RuO4 adsorbed on Ru(10-15) precovered with 8.9 O per nm² (1.35 nm² cell) was studied in optB88-vdW//rev-vdW-DF2 (remark: the same calculation in rev-vdW-DF2 missed its lab check on clean surfaces; the layer rearranges into a higher form than its reference, and a lower one may exist; it may split as it lands; the search may have missed a lower arrangement of the layer), where its adsorption energy penalty vs. the clean surface (positive = weaker binding) equals 2.77 eV.
Mo(N(CH3)2)4 adsorbed on Mo(110) precovered with 4.6 H per nm² (lateral cell area: 1.75 nm²) was studied in r2SCAN+rVV10//rev-vdW-DF2 (remark: the same calculation in rev-vdW-DF2 missed its lab check on clean surfaces; an adsorbed state may be short-lived), where its adsorption energy penalty vs. the clean surface (positive = weaker binding) equals 0.19 eV.
H2 adsorbed on Rh(111) precovered with 7.9 H per nm² (1.01 nm² cell) was studied in r2SCAN+rVV10//rev-vdW-DF2 (remark: the same calculation in rev-vdW-DF2 missed its lab check on clean surfaces; it may split as it lands; the slab's lower magnetic state isn't used), where its adsorption energy penalty vs. the clean surface (positive = weaker binding) equals 0.08 eV.